Within DFT-PBEsol, a (10$\bar{1}$0) slab of hexagonal ZrPdSi (P$\bar{6}$2m) (17.1 Å film) is found to have a work function of 3.3 eV.

Within MGGAC, the (101) surface of Rb2TiCl4Br2 (I4/mmm) (11.7 Å film) is found to have an electron affinity of 4.6 eV.

hexagonal Ba$_{3}$SrCa$_{2}$O$_{6}$ (P$\bar{6}$2m) was studied in SevenNet-0 (machine-learned potential), where its transverse speed of sound in a polycrystal equals 2.407 km/s and its elastic Debye temperature equals 303.8 K.

An As-on-Se substitution (site 2 of 3) in orthorhombic Cd$_{3}$Se$_{2}$Te (Fdd2) (1 in 8) was studied in DFT (r2SCAN), where its substitution energy equals 2.1 eV.

A (100) slab of tetragonal CeOs$_{2}$Si$_{2}$ (I4/mmm) (6.2 Å film) was studied in DFT-PBEsol, where its density of states within about 0.2 eV of the Fermi level equals 1.829 states/eV per atom.

Within HSE06+D3(BJ), a neutral Li interstitial in As2SSe2 (R-3m) (35-atom cell) is found to have a calculated widest gap near the Fermi level of 0.847 eV and a calculated gap between filled and empty levels of 0.000 eV. In the lab, undoped As2SSe2 (amorphous) shows an optical gap of 1.62 eV (298 K, glass; edge at 15% transmission, 0.178 cm thick (absorption about 8 cm-1), optical transmission).

A neutral native Nb interstitial in cubic Ti$_{3}$NbN (Pm$\bar{3}$m) (35-atom cell, from the pure elements) was studied in DFT (r2SCAN), where its defect formation energy equals 5.0 eV.

Within PET-MAD-S 1.6 (machine-learned potential), Au10ZnAgSb2 (I4/mmm) is found to have a bulk modulus of 99 GPa.

Within DFT (r2SCAN), Ag substituting for Cd in Pb3CdSSe3 (P1) (1 in 4) is found to have a lattice constant a of 4.243 Å, a lattice constant b of 7.318 Å, a lattice constant c of 7.351 Å, a mean distance from the doped site to its 6 nearest neighbours of 2.911 Å and a change in volume per atom of -0.903 %.

LuScH2O2Se2 (Pm) was studied in B3PW91, where its calculated band gap equals 3.0 eV.

Within EV93, the (100) surface of PdCuIn4 (I422) (13.2 Å film) is found to have a density of states within about 0.2 eV of the Fermi level of 0.452 states/eV per atom.

Within hybrid DFT (HSE06), tetragonal ordered Sn$_{0.5}$Ge$_{0.5}$Se$_{2}$ (P$\bar{4}$2c) is found to have a calculated band gap of 1.5 eV.

The (110) surface of Pt4AuCu (P4/mmm) (3.9 Å film) was studied in DFT-PBEsol, where its work function equals 5.7 eV.

Neutral B in an interstitial position in orthorhombic Al$_{5}$Ge (Cmmm) (36-atom cell, Ge-rich) was studied in DFT (LDA) (remark: doubtful: it includes the strain energy of another functional's geometry), where its defect formation energy equals 0.8 eV.

Within rev-vdW-DF2, the neutral Ga vacancy (5-fold site) in tetragonal La$_{2}$Rh$_{4}$ZnGa$_{3}$ (P$\bar{4}$m2) (30-atom cell, from the pure elements) (remark: doubtful: it includes the strain energy of another functional's geometry) is found to have a defect formation energy of 2.0 eV.

Within SCAN+rVV10, Cd substituting for Al (site 2 of 2) in InGaAl2P4 (I-4) (1 in 10) (remark: doubtful: it includes the strain energy of another functional's geometry) is found to have a substitution energy of 2.2 eV.

Within DFT-PBEsol, monoclinic V$_{2}$Se$_{3}$ (P2$_{1}$/m) is found to have a shortest distance between two atoms of 2.363 Å.

Within DFT-PBEsol, a (010) slab of orthorhombic Na$_{2}$AuCoO$_{4}$ (Amm2) (7.2 Å film) (remark: not the ground state) is found to have a surface energy of 0.2 J/m2.

Within rev-vdW-DF2, a Sn-on-Bi substitution in triclinic BiSe$_{2}$ (P$\bar{1}$) (1 in 12) is found to have a calculated gap between filled and empty levels of 0.000 eV.

Within DFT (r2SCAN), a (010) slab of orthorhombic Co$_{3}$Si (Cmcm) (7.3 Å film) (remark: doubtful: it includes the strain energy of another functional's geometry) is found to have a surface energy of 2.4 J/m2.

A (100) slab of tetragonal SrMgIn$_{3}$ (I$\bar{4}$m2) (9.3 Å film) was studied in DFT (r2SCAN) (remark: doubtful), where its density of states within about 0.2 eV of the Fermi level equals 0.418 states/eV per atom.

Within DFT-PBEsol, a (10$\bar{1}$0) slab of rhombohedral WPt$_{5}$ (R32) (5.5 Å film) is found to have a surface energy of 2.5 J/m2.

Within DFT (r2SCAN), a neutral Zr antisite on the I site (3-fold site) in rhombohedral Zr$_{6}$BI$_{12}$ (R$\bar{3}$) (38-atom cell) is found to have a density of states within about 0.4 eV of the Fermi level of 0.282 states/eV per atom.

Ti2TaW2Mo4 (C2/m) was studied in WC, where its calculated band gap equals 0.0 eV.